Computed values

| Formula | Space group | Functional | Volume [Å³ per atom] |
|---|---|---|---|
| BeCu$_{2}$SiSe$_{4}$ | Amm2 | PBEsol | 19.4 |